Formula, Space group, Method, Result
TlPuCl4, C2/c, r²SCAN+rVV10, local magnetic moment on Pu 4.68 Bohr magnetons
K2Ba2NpO6, C2/m, r2SCAN, local magnetic moment on Np 1.03 Bohr magnetons
Ni2RhPt3, P4/mmm, r2SCAN, local magnetic moment on Ni 1.01 Bohr magnetons; local magnetic moment on Rh 0.97 Bohr magnetons
Fe2NiSi, F-43m, r2SCAN, local magnetic moment on Ni 0.58 Bohr magnetons
SrCrNiP2, I-4m2, r2SCAN, local magnetic moment on Cr 2.27 Bohr magnetons; local magnetic moment on Ni -0.44 Bohr magnetons; local magnetic moment on P -0.11 Bohr magnetons
TiV4Mo3, P4/mmm, r2SCAN, local magnetic moment on Ti 0.52 Bohr magnetons; local magnetic moment on V 0.48 Bohr magnetons
Li2MnTiSe4, P2/m, r2SCAN, local magnetic moment on Mn 4.24 Bohr magnetons; local magnetic moment on Ti 0.40 Bohr magnetons
Na3AmF8, I4/mmm, r2SCAN, local magnetic moment on Am 3.79 Bohr magnetons
V12Fe3Ni, Pmmm, r2SCAN, local magnetic moment on Ni -0.04 Bohr magnetons
K4YNp3S8, R-3m, r²SCAN+rVV10, local magnetic moment on Np 3.65 Bohr magnetons
FrAmNb2O7, Pmc2_1, r2SCAN, local magnetic moment on Am 5.42 Bohr magnetons
V5CrRu4, P4/mmm, r2SCAN, local magnetic moment on Cr -1.32 Bohr magnetons
YSc2MgN, P4/mmm, r2SCAN, local magnetic moment on Sc 0.05 Bohr magnetons; local magnetic moment on Mg 0.04 Bohr magnetons
Cs2KMn(CN)6, P2_1/c, r2SCAN, local magnetic moment on Mn 1.64 Bohr magnetons
Mn2Pd5Cu, I4/mmm, r2SCAN, local magnetic moment on Mn 4.14 Bohr magnetons
CoTiRuO6, P-31c, r²SCAN+U, local magnetic moment on Co 2.61 Bohr magnetons; local magnetic moment on Ru -1.14 Bohr magnetons; local magnetic moment on O -0.03 Bohr magnetons
Co2TaGa, Fm-3m, r2SCAN, local magnetic moment on Co 1.16 Bohr magnetons; local magnetic moment on Ta -0.09 Bohr magnetons
Ra2CaPaO6, C2/m, r2SCAN, local magnetic moment on Pa 0.06 Bohr magnetons
K2PuF6, Immm, r²SCAN+U, local magnetic moment on Pu 3.54 Bohr magnetons
Pd3Pt, Pmm2, r2SCAN, local magnetic moment on Pt 0.44 Bohr magnetons
FePd2Pt, P4/mmm, r2SCAN, local magnetic moment on Fe 3.35 Bohr magnetons; local magnetic moment on Pd 0.35 Bohr magnetons; local magnetic moment on Pt 0.12 Bohr magnetons
MnNiRuGa, F-43m, r2SCAN, local magnetic moment on Mn 3.46 Bohr magnetons; local magnetic moment on Ni 0.62 Bohr magnetons; local magnetic moment on Ru 0.15 Bohr magnetons
Fr2YbF4, I4/mmm, r2SCAN, local magnetic moment on Yb 0.14 Bohr magnetons
C14H16CuN8O10, P-1, r²SCAN+rVV10, local magnetic moment on Cu 0.67 Bohr magnetons
Cr2NiIr9, P4/mmm, r2SCAN, local magnetic moment on Cr 2.28 Bohr magnetons; local magnetic moment on Ni -0.64 Bohr magnetons
TlCu(CO3)(OH), P6_3/m, r²SCAN+rVV10, local magnetic moment on Cu 0.70 Bohr magnetons
TiNi6Al6, Immm, r2SCAN, local magnetic moment on Ti 0.66 Bohr magnetons
WCr2Ga, P4/mmm, r2SCAN, local magnetic moment on W -0.71 Bohr magnetons; local magnetic moment on Cr 1.86 Bohr magnetons; local magnetic moment on Ga -0.08 Bohr magnetons
CuMnSn2Se5, Cmc2_1, r2SCAN, local magnetic moment on Cu -0.11 Bohr magnetons; local magnetic moment on Mn 3.71 Bohr magnetons
VCrMnAl, F-43m, r2SCAN, local magnetic moment on V -1.59 Bohr magnetons; local magnetic moment on Cr 2.22 Bohr magnetons; local magnetic moment on Mn 2.53 Bohr magnetons; local magnetic moment on Al -0.04 Bohr magnetons
RbV(HPO3)2, Cmc2_1, r²SCAN+U, local magnetic moment on V 1.57 Bohr magnetons
Ba2BiMgO6, Fm-3m, r2SCAN, local magnetic moment on O 0.17 Bohr magnetons